Simulation summary

At the HSE06 level, Ba12Lu22AgInO48 (space group P1) shows a calculated band gap including spin-orbit coupling of 1.57 eV.